{"compound": "H:Si(100)-2×1 with both atoms of every dimer singly terminated", "system": "reaction Si-H* + SiH3Me → Si-SiH2Me* + H2 (ligand exchange on a hydrogen-ended surface), simulation box cross-sectional area: 1.18 nm2", "method": "HSE06-D3(BJ)//r²SCAN+rVV10", "remark": "not checked against measurements; a lower path may exist", "activation energy Ea measured from the adsorbed state [eV]": 2.39, "transition-state energy relative to the separated reactants [eV]": 2.06, "largest energy rise from any state to any later state along the reaction coordinate, including product desorption [eV]": 2.39}